DFT results

DFT-HSE06 run on BN (space group F-43m), Si on B's site next to a vacancy of N, charge +1, spin 1/2, about Cs symmetry, nucleus: B with 4 N at 1.55 to 1.56 Å, 2.47 Å from the atom with the most spin, mean of 2 alike finished: quadrupole coupling eQVzz/h of ¹¹B = -0.15 MHz, net spin on the atom (in its Voronoi cell) = 0.014 electrons, net s spin on the atom (in its PAW sphere) = 0.002 electrons, net p spin on the atom (in its PAW sphere) = 0.009 electrons